Calculated properties

compound	symmetry	system	theory	V/N [Å^3/atom]
rhombohedral RuNi	No. 166	(0001) plane strained biaxially by -0.8%	PET-OMat-S (machine-learned potential)	12
orthorhombic In2PAs	No. 31	-	MACE-MPA-0+D3(BJ) (machine-learned potential)	27